Calculated properties

Crystal	Space group	Case	Method	Formation energy of the unrelaxed defect [eV]	net moment change [μB]
HgBeTe2	I-42d	neutral Be vacancy, Be-rich	r²SCAN+rVV10	2.17	0.0
apatite-type Sr5(PO4)3F	-	neutral oxygen monovacancy (V_O), Wyckoff position 6h (0.54, 0.12, 0.25), in the O-rich limit	DFT (r2SCAN)	5.58	0.0